Within r2SCAN meta-GGA, CoGa3 on CdS(0001) is found to have an interfacial energy γ of 0.27 J m⁻².

Within r2SCAN meta-GGA, RuO2 on Ge(110) is found to have an interfacial energy γ of -1.92 J m⁻².

Pt on top of AlGaN$_{2}$(10$\bar{1}$0) was studied in r2SCAN meta-GGA, where its interfacial energy γ equals 0.82 J m⁻².

ScRe$_{2}$ on top of O-terminated diamond(111) was studied in r2SCAN meta-GGA, where its interfacial energy γ equals -4.05 J m⁻².